Simulation summary

RhPd₆Pt (space group P4/mmm, #123) by r²SCAN => imaginary part of the dielectric constant due to interband transitions at 0.5 eV 133, imaginary part of the dielectric constant due to interband transitions at 0.75 eV 63, imaginary part of the dielectric constant due to interband transitions at 1 eV 45, imaginary part of the dielectric constant due to interband transitions at 1.25 eV 38, imaginary part of the dielectric constant due to interband transitions at 1.5 eV 31, imaginary part of the dielectric constant due to interband transitions at 2 eV 21
MnZn (space group P4/nmm, #129) by r²SCAN => imaginary part of the dielectric constant due to interband transitions at 3 eV 15, imaginary part of the dielectric constant due to interband transitions at 5 eV 9.0
MgHfIrGa (space group F4̄3m, #216) by r²SCAN => imaginary part of the dielectric constant due to interband transitions at 3 eV 13, imaginary part of the dielectric constant due to interband transitions at 5 eV 15
Pr2Cu2Cd (space group C2/m) by r²SCAN => imaginary part of the dielectric constant due to interband transitions at 0.5 eV 80, imaginary part of the dielectric constant due to interband transitions at 0.75 eV 59, imaginary part of the dielectric constant due to interband transitions at 1 eV 34, imaginary part of the dielectric constant due to interband transitions at 1.25 eV 28, imaginary part of the dielectric constant due to interband transitions at 1.5 eV 21, imaginary part of the dielectric constant due to interband transitions at 2 eV 12
LaAu₅Si₂ (space group Immm, #71) by r²SCAN => imaginary part of the dielectric constant due to interband transitions at 3 eV 12, imaginary part of the dielectric constant due to interband transitions at 5 eV 7.5
Sr₂MgCu₃As₄ (space group P4̄m2, #115) by r²SCAN => imaginary part of the dielectric constant due to interband transitions at 0.5 eV 6.9, imaginary part of the dielectric constant due to interband transitions at 0.75 eV 5.7, imaginary part of the dielectric constant due to interband transitions at 1 eV 4.6, imaginary part of the dielectric constant due to interband transitions at 1.25 eV 4.0, imaginary part of the dielectric constant due to interband transitions at 1.5 eV 3.7, imaginary part of the dielectric constant due to interband transitions at 2 eV 5.3
Sc₂Rh₅Sn (space group Pbam, #55) by r²SCAN => imaginary part of the dielectric constant due to interband transitions at 0.5 eV 90, imaginary part of the dielectric constant due to interband transitions at 0.75 eV 50, imaginary part of the dielectric constant due to interband transitions at 1 eV 34, imaginary part of the dielectric constant due to interband transitions at 1.25 eV 20, imaginary part of the dielectric constant due to interband transitions at 1.5 eV 18, imaginary part of the dielectric constant due to interband transitions at 2 eV 26
Ca2RhPtP2 (space group Pmc21) by r²SCAN => imaginary part of the dielectric constant due to interband transitions at 0.5 eV 19, imaginary part of the dielectric constant due to interband transitions at 0.75 eV 9.0, imaginary part of the dielectric constant due to interband transitions at 1 eV 5.9, imaginary part of the dielectric constant due to interband transitions at 1.25 eV 11, imaginary part of the dielectric constant due to interband transitions at 1.5 eV 17, imaginary part of the dielectric constant due to interband transitions at 2 eV 14
LaNiRhGaAs (space group P4/nmm) by r²SCAN => imaginary part of the dielectric constant due to interband transitions at 0.5 eV 62, imaginary part of the dielectric constant due to interband transitions at 0.75 eV 35, imaginary part of the dielectric constant due to interband transitions at 1 eV 23, imaginary part of the dielectric constant due to interband transitions at 1.25 eV 16, imaginary part of the dielectric constant due to interband transitions at 1.5 eV 17, imaginary part of the dielectric constant due to interband transitions at 2 eV 15
ThNiAl₄Si₂ (space group P4/mmm, #123) by r²SCAN => imaginary part of the dielectric constant due to interband transitions at 0.5 eV 76, imaginary part of the dielectric constant due to interband transitions at 0.75 eV 43, imaginary part of the dielectric constant due to interband transitions at 1 eV 44, imaginary part of the dielectric constant due to interband transitions at 1.25 eV 33, imaginary part of the dielectric constant due to interband transitions at 1.5 eV 26, imaginary part of the dielectric constant due to interband transitions at 2 eV 24
Mg₂Rh₃Ga₂ (space group C2/m, #12) by r²SCAN => imaginary part of the dielectric constant due to interband transitions at 3 eV 9.3, imaginary part of the dielectric constant due to interband transitions at 5 eV 6.3
Sr₃Cu₂P₄ (space group C2/m, #12) by r²SCAN => imaginary part of the dielectric constant due to interband transitions at 3 eV 11, imaginary part of the dielectric constant due to interband transitions at 5 eV 6.4
La₃YSn₁₂ (space group P4/mmm, #123) by r²SCAN => imaginary part of the dielectric constant due to interband transitions at 0.5 eV 84, imaginary part of the dielectric constant due to interband transitions at 0.75 eV 41, imaginary part of the dielectric constant due to interband transitions at 1 eV 46, imaginary part of the dielectric constant due to interband transitions at 1.25 eV 38, imaginary part of the dielectric constant due to interband transitions at 1.5 eV 29, imaginary part of the dielectric constant due to interband transitions at 2 eV 23
CuInZrTeSe2 (space group Cmcm) by r²SCAN+rVV10 => imaginary part of the dielectric constant due to interband transitions at 3 eV 10, imaginary part of the dielectric constant due to interband transitions at 5 eV 8.8
Ba₂ScHfSe₆ (space group Fm3̄m, #225) by r²SCAN+rVV10 => imaginary part of the dielectric constant due to interband transitions at 0.5 eV 4.9, imaginary part of the dielectric constant due to interband transitions at 0.75 eV 1.1, imaginary part of the dielectric constant due to interband transitions at 1 eV 0.36, imaginary part of the dielectric constant due to interband transitions at 1.25 eV 0.14, imaginary part of the dielectric constant due to interband transitions at 1.5 eV 0.78, imaginary part of the dielectric constant due to interband transitions at 2 eV 3.5
Ca₃LaTe₄ (space group Cmmm, #65) by r²SCAN+rVV10 => imaginary part of the dielectric constant due to interband transitions at 3 eV 1.9, imaginary part of the dielectric constant due to interband transitions at 5 eV 7.1